| Crystal | System | Functional | Remark | Result |
|---|---|---|---|---|
| hydroxylated HfO2 (monoclinic) (001), 7.6 bridging OH/nm^2 | reaction O-Hf(C5H5)(NMe2)2* + H2O → O-Hf(C5H5)(NMe2)(OH)* + HNMe2 (co-reactant's ligand exchange; following O-H* + HfCp(NMe2)3 → O-Hf(C5H5)(NMe2)2* + HNMe2; the grafted Hf is bonded to two O and one OH of the surface), 1.06 nm² cell | r²SCAN+rVV10 | - | formed Hf-O bond length in the final state (FS) 1.99 Å |
| hydroxylated MgO(111) (bridging OH coverage 13.1 nm⁻²) | reaction O-H* + HfCl4 → O-HfCl3* + HCl (first ligand exchange), 0.91 nm² cell | r²SCAN+rVV10 | - | formed Hf-O bond length in the final state (FS) 2.25 Å |
| bare hexagonal La2O3(0001) | reaction Hf(NMe2)4 → Hf(NMe2)3* + NMe2* (dissociative adsorption), 1.20 nm² cell | r²SCAN+rVV10 | - | formed Hf-O bond length in the final state (FS) 1.95 Å; formed N-La bond length in the final state (FS) 2.53 Å |
| Cl-terminated α-cristobalite SiO2(101) (4.9 Cl/nm²) | reaction HfCl4 → HfCl3* + Cl* (opening one of the surface's Si-O bonds), 1.63 nm² cell | r²SCAN+rVV10 | - | final-state (FS) bond length of the new Hf–O bond 1.92 Å; final-state (FS) bond length of the new Cl–Si bond 2.03 Å |
| Cu2O(100) slab with 5.6 bridge-bonded OH per nm² (native Cu oxide model) | reaction O-H* + HfCp(NMe2)3 → O-Hf(C5H5)(NMe2)2* + HNMe2 (HfCp(NMe2)3 = (cyclopentadienyl)tris(dimethylamido)hafnium), 1.43 nm² cell | r²SCAN+rVV10 | - | final-state (FS) bond length of the new Hf–O bond 1.96 Å |
| wurtzite-structured ZnO(10-10) with no adsorbates | reaction HfCl4 → HfCl3* + Cl* (dissociative adsorption), 1.34 nm² cell | r²SCAN+rVV10 | - | formed Hf-O bond length in the final state (FS) 2.02 Å; formed Cl-Zn bond length in the final state (FS) 2.30 Å |
| amorphous WO3, OH coverage 4.1 nm⁻² (native WOx model) | reaction HfCp(NMe2)3 → Hf(C5H5)(NMe2)2* + NMe2* (HfCp(NMe2)3 = (cyclopentadienyl)tris(dimethylamido)hafnium), 1.46 nm² cell | r²SCAN+rVV10 | one patch of a glass that a learned potential made | final-state (FS) bond length of the new Hf–O bond 2.03 Å; final-state (FS) bond length of the new N–W bond 1.97 Å |
| hydroxylated monoclinic ZrO2(-111), with 4.5 bridging OH per nm² | reaction O-Hf(NEtMe)3* + H2O → O-Hf(NEtMe)2(OH)* + HNEtMe (co-reactant's ligand exchange; following O-H* + Hf(NEtMe)4 → O-Hf(NEtMe)3* + HNEtMe; the grafted Hf is bonded to two O of the surface), 1.33 nm² cell | r²SCAN+rVV10 | - | formed Hf-O bond length in the final state (FS) 1.95 Å |
| OH-terminated wz-CoO(0001), 5.7 bridge-bonded OH per nm², a model for cobalt's native oxide | reaction Hf(OiPr)4 → Hf(OiPr)3* + OiPr* (Hf(OiPr)4 = tetraisopropoxohafnium), 1.40 nm² cell | r²SCAN+rVV10 | - | final-state (FS) bond length of the new Hf–O bond 2.22 Å; final-state (FS) bond length of the new O–Co bond 2.02 Å |
| a-Al2O3 with 7.2 OH/nm² | reaction O-H* + HfCl4 → O-HfCl3* + HCl (first ligand exchange), 1.11 nm² cell | r²SCAN+rVV10 | one patch of a glass that a learned potential made; other bonds change too | formed Hf-O bond length in the final state (FS) 2.03 Å |
| a-Ta2O5 (4.7 OH/nm²) | reaction O-H* + Hf(OtBu)4 → O-Hf(OtBu)3* + tBuOH (Hf(OtBu)4 = tetrakis(tert-butoxo)hafnium), 1.27 nm² cell | r²SCAN+rVV10 | one patch of a glass that a learned potential made; the slab has a lower form | final-state (FS) bond length of the new Hf–O bond 1.93 Å |
| 4H-SiC(0001), with one OH on each top Si atom | reaction O-H* + HfCl4 → O-HfCl3* + HCl (first ligand exchange), 0.98 nm² cell | r²SCAN+rVV10 | on the hexagonally stacked one of this polytype's two terraces | formed Hf-O bond length in the final state (FS) 1.97 Å |
| bare rutile SnO2(110) | reaction HfCl4 → HfCl3* + Cl* (dissociative adsorption), 1.29 nm² cell | r²SCAN+rVV10 | sensitive to the slab's thickness | formed Hf-O bond length in the final state (FS) 2.03 Å; formed Cl-Sn bond length in the final state (FS) 2.36 Å |
| a-InGaZnO4 (6.9 OH/nm²) | reaction O-H* + Hf(NMe2)4 → O-Hf(NMe2)3* + HNMe2 (Hf(NMe2)4 = tetrakis(dimethylamido)hafnium), 1.16 nm² cell | r²SCAN+rVV10 | one patch of a glass that a learned potential made; the slab has a lower form | final-state (FS) bond length of the new Hf–O bond 1.89 Å |
| bare TiO2(101) (anatase) | reaction Hf(NMe2)4 → Hf(NMe2)3* + NMe2* (dissociative adsorption), 1.16 nm² cell | r²SCAN+rVV10 | - | formed Hf-O bond length in the final state (FS) 2.03 Å; formed N-Ti bond length in the final state (FS) 1.91 Å |
| β-Si3N4(0001) with mixed OH/NH termination (6.0 and 6.0 groups per nm², respectively) | reaction O-H* + Hf(MeCp)2Me(OMe) → O-Hf(MeCp)2Me* + MeOH (Hf(MeCp)2Me(OMe) = methoxo(methyl)bis(methylcyclopentadienyl)hafnium), 1.50 nm² cell | r²SCAN+rVV10 | the slab has a lower form | final-state (FS) bond length of the new Hf–O bond 2.05 Å |